Relaxed structures from a DFT study of an O vacancy near the interface of Al2O3 on GaN(0001)

They can include metastable forms and reference structures, such as a clean host or a free molecule. Learned potentials proposed many of the starting structures, and made any amorphous part.

A reaction's end (Al52Ga75H6N75O78, charge +2), relaxed in r2SCAN:
286
Lattice="11.4785 0 0 -0.4415 11.47 0 -0.3313 -0.3754 23.6772" pbc="T T T"
N 2.538 3.997 0.036
N 0.803 10.089 0.043
N 8.76 2.466 0.127
N 7.885 5.503 0.062
N 6.553 0.176 0.236
N 0.347 1.689 0.196
N 10.969 4.785 0.176
N 4.763 6.272 0.198
N 6.976 8.56 0.16
N 3.919 9.37 0.208
N 1.7 7.06 0.256
N 10.061 7.836 0.289
N 9.169 10.9 0.275
Ga 5.174 1.481 0.674
Ga 2.17 2.197 0.693
Ga 7.374 3.744 0.695
Ga 4.318 4.468 0.746
Ga 2.554 10.631 0.749
Ga 10.491 3.001 0.798
Ga 1.258 5.238 0.807
Ga 9.591 6.017 0.832
Ga 6.573 6.757 0.788
Ga 3.492 7.577 0.835
Ga 0.357 8.355 0.835
Ga 5.685 9.832 0.837
Ga 10.978 11.337 0.802
Ga 8.312 0.735 0.854
Ga 8.7 9.092 0.883
N 5.2 1.438 2.663
N 2.126 2.199 2.667
N 10.516 2.965 2.74
N 7.41 3.725 2.687
N 4.318 4.482 2.71
N 1.249 5.255 2.749
N 6.546 6.782 2.745
N 2.554 10.617 2.715
N 10.969 11.368 2.745
N 8.301 0.689 2.78
N 9.628 6.014 2.775
N 3.449 7.555 2.769
N 0.37 8.32 2.773
N 8.74 9.085 2.809
N 5.665 9.849 2.77
Ga 3.446 0.934 3.334
Ga 5.652 3.21 3.331
Ga 6.521 0.179 3.364
Ga 0.372 1.691 3.358
Ga 8.739 2.478 3.377
Ga 2.566 3.966 3.362
Ga 10.961 4.743 3.389
Ga 7.854 5.494 3.37
Ga 4.777 6.263 3.358
Ga 1.687 7.035 3.399
Ga 10.075 7.801 3.398
Ga 6.972 8.562 3.407
Ga 3.886 9.349 3.369
Ga 0.809 10.101 3.401
Ga 9.191 10.879 3.391
N 6.531 0.163 5.317
N 3.439 0.925 5.298
N 0.363 1.681 5.32
N 8.752 2.455 5.336
N 5.655 3.213 5.296
N 2.555 3.965 5.325
N 10.958 4.733 5.346
N 7.863 5.502 5.323
N 4.774 6.271 5.319
N 3.887 9.331 5.323
N 9.194 10.865 5.34
N 1.678 7.021 5.356
N 10.08 7.792 5.357
N 6.981 8.569 5.353
N 0.798 10.083 5.355
Ga 5.205 1.434 5.932
Ga 7.417 3.724 5.949
Ga 4.327 4.483 5.928
Ga 3.449 7.545 5.949
Ga 2.572 10.611 5.939
Ga 8.3 0.663 5.951
Ga 2.119 2.184 5.969
Ga 10.52 2.949 5.975
Ga 1.238 5.234 5.983
Ga 9.626 6.002 5.961
Ga 6.543 6.777 5.952
Ga 0.363 8.296 5.991
Ga 8.756 9.078 5.962
Ga 5.651 9.851 5.954
Ga -0.522 11.373 5.966
N -0.073 -0.113 7.926
N 8.305 0.639 7.908
N 5.201 1.431 7.883
N 2.111 2.171 7.945
N 10.524 2.936 7.948
N 7.422 3.722 7.905
N 4.318 4.491 7.882
N 9.624 5.99 7.922
N 6.555 6.788 7.906
N 3.44 7.537 7.914
N 8.772 9.071 7.919
N 5.646 9.852 7.912
N 2.574 10.6 7.887
N 1.225 5.216 7.965
N 0.372 8.275 7.986
Ga 6.527 0.175 8.539
Ga 3.456 0.896 8.534
Ga 8.737 2.422 8.52
Ga 5.643 3.215 8.487
Ga 4.788 6.273 8.498
Ga 10.046 7.761 8.543
Ga 6.991 8.589 8.514
Ga 3.881 9.327 8.53
Ga 0.826 10.101 8.515
Ga 0.348 1.647 8.601
Ga 2.58 3.952 8.552
Ga 10.92 4.725 8.595
Ga 7.859 5.504 8.555
Ga 1.712 6.977 8.564
Ga 9.201 10.855 8.565
N 5.632 3.234 10.426
N 4.794 6.293 10.434
N 6.495 0.215 10.5
N 3.446 0.868 10.491
N 8.719 2.409 10.457
N 2.604 3.936 10.531
N 7.844 5.512 10.53
N 10.068 7.734 10.542
N 7.013 8.63 10.455
N 3.871 9.32 10.481
N 0.86 10.049 10.486
N 9.226 10.853 10.521
N 0.337 1.599 10.617
N 10.874 4.711 10.585
N 1.703 6.929 10.642
Ga 0.373 8.261 10.832
Ga 7.4 3.697 11.01
Ga 5.654 9.882 11.039
Ga 5.163 1.497 11.104
Ga 2.145 2.135 11.084
Ga 10.44 2.892 11.111
Ga 4.379 4.532 11.067
Ga 6.537 6.837 11.073
Ga 3.506 7.547 11.123
Ga 8.776 9.095 11.122
Ga 8.286 0.638 11.182
Ga 1.194 5.091 11.178
Ga 2.592 10.577 11.189
Ga 9.559 5.986 11.3
Ga -0.501 11.213 11.253
H 8.28 0.539 12.716
O 7.285 3.377 12.84
O 4.74 2.023 12.911
O 1.03 4.34 12.891
O 4.752 4.781 12.936
O 6.64 7.308 12.85
O 3.881 7.508 12.938
O 5.414 9.937 12.866
O 1.992 1.864 12.951
O 10.277 2.701 13.032
O 9.084 8.956 12.96
O -0.177 10.469 13.002
O 2.64 10.74 13.103
O 9.192 6.166 13.177
H 0.169 7.333 13.337
H 0.784 7.754 13.444
Al 0.47 2.458 13.682
Al 5.643 3.389 13.736
Al 8.18 7.63 13.716
Al 5.381 8.325 13.811
Al 8.656 2.921 13.893
Al 4.064 6.071 13.942
Al 4.244 10.743 13.941
Al 3.35 2.018 14.118
Al 10.386 9.385 14.236
Al 1.131 11.088 14.239
Al 1.214 4.803 14.523
O 0.204 0.914 14.649
O 8.509 1.373 14.788
O 6.986 8.617 14.838
O 2.548 5.869 14.886
O 5.346 0.576 14.96
O 4.125 3.406 14.998
Al 9.496 5.774 14.973
O 4.411 9.387 15.014
O 8.98 4.08 15.129
O 5.12 6.837 15.072
O 9.651 7.763 15.128
O 6.656 3.046 15.202
O 1.255 3.135 15.176
O -0.231 5.391 15.218
O 0.567 9.643 15.241
O 2.891 0.684 15.253
Al 10.048 0.67 15.324
O 9.326 10.416 15.28
Al 6.874 1.226 15.587
O 7.571 6.019 15.634
Al 7.848 9.714 15.947
Al 7.471 4.302 16.246
Al 6.499 7.341 16.151
O 7.038 11.116 16.51
Al 4.331 0.862 16.562
Al 2.448 6.546 16.552
O 10.418 1.725 16.676
Al 0.716 2.214 16.69
Al 4.281 3.923 16.724
O 2.637 8.27 16.666
Al 4.109 9.183 16.692
Al 0.901 8.907 16.889
Al -0.174 5.356 17.021
O 9.646 5.984 17.033
O 0.768 6.846 17.08
Al 9.526 7.753 17.059
O 7.886 8.37 17.107
O 6.034 1.498 17.195
O 5.888 4.542 17.322
O 3.717 2.39 17.403
O 5.317 8.037 17.374
O 0.365 3.765 17.537
O 3.167 5.207 17.458
O 10.666 9.015 17.467
O 3.967 10.767 17.475
O 8.516 3.9 17.738
O 1.407 1.253 17.959
Al 9.481 2.479 17.967
Al 7.043 0.408 18.055
O 1.533 9.77 18.443
O 8.501 1.159 18.614
Al 9.015 5.468 18.729
Al 1.522 -0.06 19.119
O 9.652 7.325 19.098
Al 5.078 7.684 19.097
Al 3.477 2.361 19.177
Al 5.916 4.67 19.153
O 10.772 5.086 19.237
Al 10.235 9.327 19.189
O 5.878 10.847 19.271
O 10.54 2.278 19.387
Al 0.339 3.527 19.393
Al 2.939 5.334 19.423
O 4.664 6.008 19.416
O 3.74 8.812 19.41
O 8.653 10.185 19.378
Al 4.072 10.648 19.383
O -0.641 11.041 19.357
O 2.199 3.631 19.493
O 1.687 6.64 19.53
O 3.367 0.592 19.566
Al 9.851 0.534 19.652
O 4.943 3.281 19.711
O 7.525 5.242 19.712
Al 1.945 8.451 19.684
Al -0.196 6.728 19.856
O 6.502 8.138 19.948
Al 7.089 9.743 19.89
O 0.125 8.524 20.114
O 1.592 -0.289 21.128
O 0.496 3.682 21.285
O 3.076 5.154 21.326
O 3.975 10.621 21.322
O 9.339 0.675 21.387
O 6.773 2.084 21.357
O 3.442 2.279 21.479
O 10.744 6.289 21.543
O 2.051 8.652 21.497
Al 5.308 2.964 21.616
O 8.979 3.886 21.579
O 5.826 4.793 21.592
Al 3.157 0.445 21.683
Al 7.606 5.154 21.694
O 8.011 6.937 21.737
O 4.836 7.652 21.744
O 10.014 9.275 21.726
O 7.229 9.798 21.657
Al 2.239 3.648 21.805
Al 0.487 9.607 21.777
Al 8.376 2.156 21.927
Al 6.635 8.096 21.901
Al 10.601 4.527 22.009
Al 4.497 5.91 22.025
Al 3.671 9.009 22.037
Al 9.62 7.538 22.141
Al 8.77 10.51 22.13
H 6.263 -0.234 22.892
H -0.017 1.289 22.852
H 1.382 6.715 22.912
N 3.104 0.517 23.646
N 5.278 2.866 23.656

A reaction's end (Al52Ga75H6N75O78, charge +2), relaxed in r2SCAN:
286
Lattice="11.4785 0 0 -0.4415 11.47 0 -0.3313 -0.3754 23.6772" pbc="T T T"
N 2.542 3.999 0.03
N 0.808 10.094 0.041
N 8.764 2.464 0.13
N 7.894 5.503 0.058
N 6.556 0.175 0.238
N 0.35 1.688 0.197
N 10.978 4.781 0.162
N 4.768 6.275 0.193
N 1.704 7.06 0.249
N 6.981 8.559 0.157
N 3.924 9.372 0.203
N 10.073 7.83 0.274
N 9.177 10.896 0.281
Ga 5.178 1.485 0.676
Ga 2.171 2.199 0.696
Ga 7.379 3.744 0.698
Ga 4.321 4.47 0.745
Ga 2.559 10.635 0.749
Ga 10.495 2.999 0.8
Ga 1.261 5.238 0.805
Ga 9.6 6.014 0.827
Ga 6.578 6.756 0.789
Ga 3.495 7.579 0.832
Ga 0.363 8.357 0.834
Ga 5.689 9.831 0.84
Ga 10.983 11.337 0.81
Ga 8.316 0.73 0.859
Ga 8.708 9.085 0.882
N 5.192 1.434 2.664
N 2.119 2.194 2.668
N 10.511 2.96 2.741
N 7.404 3.72 2.687
N 4.311 4.478 2.708
N 1.243 5.25 2.744
N 6.54 6.776 2.745
N 2.548 10.613 2.712
N 10.963 11.362 2.75
N 8.296 0.681 2.784
N 9.625 6.008 2.769
N 3.443 7.552 2.764
N 0.364 8.316 2.769
N 8.735 9.077 2.807
N 5.658 9.843 2.773
Ga 3.438 0.927 3.339
Ga 5.644 3.206 3.333
Ga 6.513 0.174 3.366
Ga 0.365 1.683 3.366
Ga 8.732 2.471 3.379
Ga 2.557 3.962 3.365
Ga 10.956 4.739 3.393
Ga 7.85 5.489 3.371
Ga 4.768 6.26 3.36
Ga 1.681 7.03 3.399
Ga 10.071 7.794 3.402
Ga 6.967 8.557 3.411
Ga 3.876 9.344 3.375
Ga 0.803 10.095 3.404
Ga 9.186 10.87 3.399
N 6.513 0.155 5.317
N 3.42 0.91 5.303
N 0.346 1.666 5.327
N 8.734 2.445 5.337
N 5.638 3.203 5.297
N 2.537 3.955 5.326
N 10.943 4.723 5.349
N 7.848 5.492 5.325
N 4.753 6.262 5.319
N 1.661 7.01 5.35
N 3.864 9.322 5.328
N 9.18 10.852 5.349
N 10.064 7.782 5.357
N 6.965 8.56 5.359
N 0.781 10.071 5.351
Ga 5.184 1.423 5.934
Ga 4.307 4.473 5.931
Ga 6.523 6.765 5.949
Ga 8.282 0.651 5.952
Ga 2.102 2.173 5.973
Ga 10.504 2.937 5.976
Ga 7.399 3.713 5.951
Ga 1.223 5.229 5.993
Ga 9.611 5.994 5.969
Ga 3.424 7.533 5.96
Ga 0.349 8.285 5.999
Ga 8.742 9.063 5.975
Ga 5.627 9.843 5.954
Ga 2.543 10.596 5.96
Ga 10.946 11.353 5.981
N 8.274 0.626 7.91
N 5.168 1.416 7.884
N 2.086 2.156 7.947
N 10.498 2.916 7.946
N 7.393 3.706 7.91
N 4.291 4.474 7.885
N 9.601 5.977 7.93
N 6.522 6.769 7.902
N 3.402 7.521 7.921
N 8.747 9.05 7.939
N 5.61 9.844 7.911
N 2.524 10.578 7.91
N -0.532 11.327 7.943
N 1.204 5.208 7.972
N 0.348 8.258 7.968
Ga 6.493 0.166 8.542
Ga 3.423 0.873 8.54
Ga 8.712 2.408 8.518
Ga 5.611 3.197 8.491
Ga 7.832 5.493 8.55
Ga 4.75 6.26 8.499
Ga 6.948 8.571 8.491
Ga 3.842 9.31 8.535
Ga 0.325 1.624 8.596
Ga 2.552 3.938 8.556
Ga 10.902 4.706 8.587
Ga 1.663 6.981 8.617
Ga 10.057 7.745 8.571
Ga 0.785 10.044 8.594
Ga 9.177 10.848 8.557
N 5.594 3.212 10.434
N 4.758 6.275 10.434
N 6.937 8.612 10.441
N 6.451 0.213 10.505
N 3.409 0.84 10.497
N 8.689 2.391 10.459
N 2.576 3.903 10.54
N 7.802 5.492 10.531
N 10.037 7.718 10.545
N 3.827 9.304 10.485
N 9.184 10.842 10.529
N 0.301 1.579 10.604
N 10.853 4.685 10.581
N 1.67 6.908 10.64
N 0.798 9.985 10.559
Ga 7.363 3.674 11.002
Ga 8.708 9.066 10.966
Ga 5.593 9.884 11.034
Ga 5.107 1.488 11.131
Ga 2.107 2.101 11.08
Ga 10.415 2.868 11.097
Ga 4.347 4.517 11.069
Ga 6.492 6.816 11.074
Ga 3.459 7.528 11.124
Ga 8.239 0.624 11.187
Ga 1.177 5.084 11.165
Ga 0.347 8.208 11.236
Ga 2.536 10.549 11.201
Ga 9.531 5.957 11.251
Ga -0.532 11.204 11.27
H 8.243 0.509 12.72
H 9.762 8.082 12.666
O 7.261 3.353 12.834
H 0.197 8.076 12.848
O 4.647 2.046 12.948
O 1.028 4.309 12.892
O 4.757 4.79 12.933
O 6.592 7.299 12.855
O 3.886 7.525 12.934
O 9.119 8.775 12.931
O 5.386 9.974 12.865
O 1.922 1.78 12.951
O 10.269 2.681 13.033
O -0.275 10.664 13.1
O 2.618 10.73 13.107
O 9.214 6.158 13.163
Al 0.464 2.511 13.669
Al 5.622 3.377 13.744
Al 5.345 8.377 13.803
Al 8.643 2.925 13.883
Al 4.098 6.097 13.937
Al 8.05 7.437 13.854
Al 4.219 10.808 13.948
Al 3.219 2.16 14.18
Al 1.164 11.179 14.227
Al 10.531 9.382 14.313
Al 1.296 4.81 14.508
O 0.253 1.035 14.845
O 8.525 1.376 14.769
O 6.988 8.66 14.825
Al 9.631 5.775 14.937
O 2.581 5.909 14.878
O 5.418 0.579 14.976
O 4.168 3.475 15.014
O 4.392 9.428 15.012
O 1.462 3.126 15.113
O 9.002 4.114 15.088
O 5.123 6.879 15.088
O 9.768 7.762 15.124
O 2.955 0.715 15.236
O 6.693 3.072 15.199
O -0.155 5.315 15.236
O 9.347 10.4 15.232
Al 10.037 0.664 15.346
O 0.631 9.72 15.266
O 7.604 6.123 15.447
Al 6.917 1.246 15.603
Al 7.88 9.723 15.946
Al 7.516 4.361 16.186
Al 6.498 7.382 16.155
Al 4.382 0.889 16.547
O 7.126 11.143 16.547
Al 0.698 2.112 16.593
Al 2.444 6.563 16.55
O 10.352 1.684 16.73
Al 4.32 3.971 16.732
O 2.647 8.282 16.694
Al 4.113 9.211 16.691
Al 0.937 8.958 16.903
O 9.65 5.968 16.967
Al 9.589 7.744 17.046
Al -0.154 5.313 17.058
O 0.763 6.834 17.082
O 7.93 8.343 17.068
O 6.081 1.518 17.204
O 5.943 4.637 17.287
O 3.77 2.418 17.392
O 5.343 8.087 17.38
O 0.385 3.686 17.462
O 3.192 5.237 17.455
O 10.692 9.046 17.455
O 3.986 10.796 17.474
O 8.526 3.923 17.707
O 1.422 1.218 17.898
Al 9.465 2.493 17.999
Al 7.071 0.425 18.08
O 1.555 9.791 18.456
O 8.485 1.203 18.701
Al 9.037 5.482 18.693
O 9.681 7.306 19.037
Al 1.541 -0.037 19.112
Al 5.955 4.704 19.141
O 10.845 5.097 19.116
Al 5.094 7.709 19.099
Al 3.523 2.382 19.163
Al 10.259 9.358 19.176
Al 0.389 3.502 19.331
O 5.89 10.853 19.276
O 10.558 2.295 19.396
Al 2.968 5.347 19.414
O 4.693 6.027 19.405
O 3.755 8.831 19.413
O 8.668 10.193 19.359
Al 4.083 10.668 19.381
O -0.624 11.063 19.365
O 2.233 3.639 19.453
O 1.719 6.655 19.525
O 3.379 0.617 19.559
Al 9.87 0.555 19.668
O 4.982 3.309 19.688
O 7.566 5.253 19.702
Al 1.963 8.463 19.685
Al -0.163 6.73 19.815
O 6.525 8.149 19.944
Al 7.108 9.756 19.894
O 0.132 8.523 20.092
O 1.607 -0.273 21.127
O 0.523 3.699 21.245
O 3.1 5.157 21.311
O 3.982 10.636 21.318
O 9.36 0.675 21.402
O 6.779 2.084 21.359
O 3.467 2.299 21.467
O 10.736 6.269 21.486
O 2.057 8.666 21.494
Al 5.325 2.978 21.616
O 8.992 3.879 21.57
O 5.848 4.806 21.583
Al 3.169 0.463 21.684
Al 7.628 5.159 21.697
O 8.025 6.943 21.73
O 4.847 7.663 21.736
O 10.03 9.276 21.716
O 7.248 9.803 21.657
Al 2.253 3.659 21.802
Al 0.498 9.624 21.779
Al 8.382 2.153 21.93
Al 6.649 8.102 21.901
Al 10.619 4.512 21.994
Al 4.514 5.919 22.021
Al 3.68 9.02 22.034
Al 9.64 7.532 22.126
Al 8.788 10.51 22.14
H 6.267 -0.233 22.895
H -0.015 1.284 22.854
H 1.388 6.715 22.906
N 3.109 0.524 23.643
N 5.284 2.872 23.654

A reaction's end (Al52Ga75H6N75O78, charge +2), relaxed in r2SCAN:
286
Lattice="11.4785 0 0 -0.4415 11.47 0 -0.3313 -0.3754 23.6772" pbc="T T T"
N 2.538 3.998 0.036
N 0.803 10.09 0.041
N 8.761 2.467 0.126
N 7.885 5.504 0.061
N 6.553 0.176 0.235
N 0.347 1.689 0.194
N 10.969 4.786 0.175
N 4.763 6.273 0.197
N 6.976 8.561 0.159
N 3.919 9.37 0.207
N 1.7 7.061 0.255
N 10.061 7.837 0.288
N 9.17 10.901 0.274
Ga 5.174 1.482 0.673
Ga 2.17 2.198 0.692
Ga 7.374 3.744 0.694
Ga 4.318 4.468 0.745
Ga 2.554 10.631 0.748
Ga 10.492 3.001 0.797
Ga 1.258 5.239 0.806
Ga 9.591 6.018 0.831
Ga 6.573 6.757 0.787
Ga 3.492 7.578 0.834
Ga 0.357 8.356 0.834
Ga 5.686 9.833 0.836
Ga 10.978 11.338 0.8
Ga 8.312 0.735 0.853
Ga 8.7 9.093 0.882
N 5.2 1.438 2.662
N 2.126 2.2 2.665
N 10.517 2.966 2.739
N 7.411 3.726 2.686
N 4.319 4.482 2.709
N 1.249 5.256 2.748
N 6.546 6.782 2.744
N 2.554 10.618 2.714
N 10.969 11.369 2.744
N 8.302 0.689 2.78
N 9.629 6.014 2.774
N 3.45 7.556 2.768
N 0.37 8.321 2.772
N 8.74 9.086 2.808
N 5.665 9.85 2.769
Ga 3.446 0.934 3.333
Ga 5.652 3.211 3.33
Ga 6.522 0.18 3.363
Ga 0.372 1.691 3.357
Ga 8.74 2.478 3.376
Ga 2.566 3.967 3.361
Ga 10.961 4.744 3.387
Ga 7.855 5.495 3.369
Ga 4.777 6.264 3.357
Ga 1.688 7.036 3.398
Ga 10.076 7.802 3.397
Ga 6.973 8.563 3.406
Ga 3.887 9.349 3.368
Ga 0.809 10.102 3.4
Ga 9.192 10.88 3.39
N 6.532 0.164 5.316
N 3.44 0.926 5.297
N 0.363 1.682 5.319
N 8.752 2.456 5.335
N 5.656 3.214 5.295
N 2.555 3.965 5.324
N 10.958 4.733 5.345
N 7.864 5.503 5.322
N 4.774 6.271 5.318
N 3.888 9.332 5.322
N 9.195 10.866 5.339
N 1.679 7.021 5.355
N 10.081 7.793 5.356
N 6.981 8.57 5.352
N 0.798 10.084 5.354
Ga 8.3 0.663 5.95
Ga 5.206 1.434 5.931
Ga 7.418 3.724 5.948
Ga 4.327 4.484 5.927
Ga 3.45 7.545 5.948
Ga 2.572 10.611 5.938
Ga 2.12 2.184 5.968
Ga 10.521 2.949 5.974
Ga 1.238 5.235 5.982
Ga 9.626 6.003 5.96
Ga 6.544 6.778 5.951
Ga 0.364 8.296 5.99
Ga 8.756 9.079 5.961
Ga 5.651 9.851 5.953
Ga -0.522 11.374 5.965
N -0.072 -0.112 7.925
N 8.306 0.639 7.907
N 5.202 1.432 7.883
N 2.112 2.172 7.944
N 10.525 2.936 7.947
N 7.423 3.722 7.904
N 4.319 4.491 7.881
N 9.625 5.991 7.921
N 6.556 6.789 7.905
N 3.44 7.538 7.913
N 8.773 9.071 7.918
N 5.647 9.852 7.911
N 2.575 10.601 7.886
N 1.226 5.217 7.964
N 0.372 8.276 7.985
Ga 6.528 0.176 8.537
Ga 3.457 0.897 8.532
Ga 8.738 2.423 8.518
Ga 5.644 3.216 8.485
Ga 4.789 6.273 8.497
Ga 10.048 7.761 8.542
Ga 6.992 8.589 8.513
Ga 3.882 9.328 8.529
Ga 0.827 10.101 8.514
Ga 0.349 1.648 8.6
Ga 2.581 3.953 8.551
Ga 10.921 4.725 8.594
Ga 7.86 5.505 8.554
Ga 1.713 6.977 8.563
Ga 9.202 10.856 8.564
N 5.633 3.235 10.425
N 4.795 6.293 10.433
N 6.496 0.216 10.499
N 3.447 0.869 10.49
N 8.72 2.41 10.456
N 2.605 3.936 10.53
N 7.845 5.513 10.529
N 10.069 7.734 10.542
N 7.014 8.631 10.454
N 3.872 9.321 10.48
N 0.861 10.049 10.484
N 9.227 10.854 10.52
N 0.338 1.6 10.617
N 10.875 4.712 10.583
N 1.704 6.93 10.642
Ga 0.374 8.261 10.832
Ga 7.401 3.697 11.009
Ga 5.655 9.883 11.037
Ga 5.165 1.497 11.102
Ga 2.146 2.135 11.083
Ga 10.441 2.892 11.11
Ga 4.38 4.533 11.065
Ga 6.538 6.837 11.072
Ga 3.507 7.548 11.122
Ga 8.777 9.096 11.121
Ga 8.287 0.638 11.18
Ga 1.195 5.092 11.177
Ga 2.593 10.578 11.188
Ga 9.56 5.986 11.298
Ga -0.5 11.213 11.252
H 8.28 0.539 12.715
O 7.287 3.378 12.839
O 6.641 7.308 12.849
O 4.742 2.024 12.91
O 1.032 4.34 12.889
O 4.754 4.781 12.934
O 3.882 7.508 12.937
O 5.415 9.938 12.865
O 1.994 1.866 12.951
O 10.278 2.703 13.031
O 9.085 8.956 12.959
O -0.175 10.466 12.999
O 2.641 10.742 13.102
O 9.191 6.166 13.175
H 0.165 7.341 13.331
H 0.776 7.767 13.441
Al 0.472 2.458 13.681
Al 5.644 3.39 13.734
Al 8.181 7.631 13.715
Al 5.381 8.325 13.81
Al 8.658 2.922 13.893
Al 4.065 6.071 13.941
Al 4.246 10.743 13.94
Al 3.353 2.017 14.117
Al 10.388 9.385 14.235
Al 1.131 11.089 14.237
Al 1.214 4.804 14.521
O 0.204 0.913 14.643
O 8.511 1.374 14.789
O 6.987 8.617 14.837
O 2.548 5.869 14.884
O 5.346 0.578 14.958
O 4.126 3.407 14.996
Al 9.496 5.775 14.971
O 4.412 9.388 15.013
O 8.982 4.08 15.128
O 5.121 6.837 15.071
O 9.651 7.763 15.128
O 6.657 3.047 15.201
O 1.254 3.136 15.176
O -0.23 5.393 15.214
O 0.568 9.644 15.24
O 2.891 0.686 15.253
Al 10.051 0.671 15.323
O 9.328 10.416 15.279
Al 6.875 1.226 15.585
O 7.572 6.02 15.633
Al 7.85 9.714 15.945
Al 7.472 4.302 16.246
Al 6.5 7.341 16.15
Al 2.45 6.548 16.55
O 7.037 11.115 16.508
Al 4.332 0.862 16.561
O 10.424 1.725 16.675
Al 0.719 2.218 16.694
Al 4.282 3.925 16.722
O 2.638 8.271 16.665
Al 4.11 9.184 16.692
Al 0.902 8.909 16.888
Al -0.173 5.358 17.016
O 9.648 5.984 17.033
O 0.77 6.846 17.078
Al 9.527 7.752 17.059
O 7.887 8.37 17.106
O 6.035 1.499 17.193
O 5.889 4.542 17.321
O 3.717 2.391 17.4
O 5.318 8.037 17.373
O 0.364 3.769 17.538
O 3.168 5.207 17.456
O 10.667 9.014 17.466
O 3.968 10.768 17.474
O 8.518 3.899 17.737
O 1.411 1.264 17.97
Al 9.482 2.478 17.964
Al 7.043 0.407 18.053
O 1.533 9.773 18.442
O 8.503 1.157 18.61
Al 9.016 5.467 18.729
Al 1.522 -0.058 19.122
O 9.653 7.325 19.098
Al 5.078 7.684 19.096
Al 3.472 2.362 19.173
Al 5.915 4.67 19.153
O 10.77 5.086 19.243
Al 10.236 9.328 19.188
O 5.879 10.846 19.27
O 10.539 2.279 19.387
Al 0.338 3.528 19.393
Al 2.939 5.335 19.422
O 4.664 6.008 19.415
O 3.741 8.813 19.409
O 8.653 10.185 19.378
Al 4.073 10.649 19.382
O -0.641 11.043 19.354
O 2.199 3.634 19.492
O 1.687 6.641 19.529
O 3.37 0.592 19.566
Al 9.851 0.534 19.65
O 4.94 3.28 19.709
O 7.525 5.242 19.71
Al 1.945 8.452 19.683
Al -0.196 6.729 19.856
O 6.503 8.138 19.947
Al 7.09 9.743 19.889
O 0.125 8.525 20.113
O 1.593 -0.288 21.127
O 0.496 3.68 21.286
O 3.075 5.156 21.326
O 3.976 10.621 21.321
O 9.338 0.675 21.386
O 6.772 2.085 21.355
O 3.441 2.279 21.48
O 10.745 6.291 21.545
O 2.052 8.653 21.496
Al 5.307 2.964 21.614
O 8.978 3.886 21.579
O 5.826 4.793 21.59
Al 3.158 0.446 21.682
Al 7.606 5.155 21.693
O 8.011 6.937 21.736
O 4.836 7.653 21.743
O 10.014 9.276 21.725
O 7.229 9.798 21.656
Al 2.239 3.649 21.804
Al 0.487 9.607 21.776
Al 8.375 2.156 21.925
Al 6.635 8.096 21.901
Al 10.601 4.528 22.007
Al 4.497 5.91 22.024
Al 3.671 9.009 22.036
Al 9.62 7.539 22.141
Al 8.77 10.511 22.129
H 6.263 -0.234 22.891
H -0.016 1.289 22.85
H 1.382 6.716 22.912
N 3.104 0.517 23.645
N 5.278 2.867 23.655
